{"compound": "hydrogen-terminated Si(110) surface", "system": "band of the Si-H stretch of SiH bonded to three Si (2 modes per cell) at the reacting site before the step H* + H* → H2(g) (at two bonded surface atoms (Si-H and Si-H)), 1.3 nm² per periodic cell", "method": "DFT (PBEsol)", "intensity-weighted ⟨ν̃_harm⟩ [cm⁻¹]": 2083}